intermetallic RhPt2Ni2Al5 [#123], (110) surface plane, 6.2 Å thin film by SOGGA (remark: doubtful: it includes the strain energy of another functional's geometry) -> surface energy per unit area 1.77 J m-2
Ag3Y3Si2Ge [#189], (10-10) surface plane, 6.0 Å thin film by vdW-DF (remark: doubtful: it includes the strain energy of another functional's geometry) -> surface energy per unit area 1.44 J m-2